Crystal & Symmetry & Case & Theory & Remark & Result \\
\hline
Pt5SnP & P4/mmm & Ir substituting for Pt (11-fold site), 1 in 20 & MS-PBEl & doubtful: it includes the strain energy of another functional's geometry & substitution energy 0.23 eV \\
GeSSeSn & No. 11 & - & rev-vdW-DF2 & - & electron effective mass 0.21 m_e \\
(001) O3SiV surface & No. 15 & 9.9-Å-thick slab & MACE-MPA-0 (machine-learned potential) & not the ground state & surface energy 1.22 J/m2 \\
AgBr2GaI2 & No. 1 & neutral silver vacancy defect, 30-atom host supercell, chemical potentials taken from the elemental phases & PBEsol & doubtful & formation energy 1.19 eV \\